With r2SCAN, we obtain for the (11-20) surface of LiSrP (P-6m2) (8.5 Å film) an E_vac − E_VBM of 3.0 eV.